DFT results

Zr2TiCu in No. 123 | PBEsol+DMFT | max. long-lived d moment (PM state) 0.093 μ_B | maximum equal-time d-shell moment 1.638 μ_B | quasiparticle mass enhancement 1.045
SrCa3Rh6Mg2 in R3m | PBEsol+DMFT | max. long-lived d moment (PM state) 0.103 μ_B | maximum equal-time d-shell moment 1.062 μ_B | quasiparticle mass enhancement 1.197
Y3PdCd2 in No. 123 | PBEsol+DMFT | max. long-lived d moment (PM state) 0.011 μ_B | maximum equal-time d-shell moment 0.746 μ_B | quasiparticle mass enhancement 1.002
RuIr5 in No. 65 | PBEsol+DMFT | max. long-lived d moment (PM state) 0.110 μ_B | maximum equal-time d-shell moment 1.567 μ_B | quasiparticle mass enhancement 1.041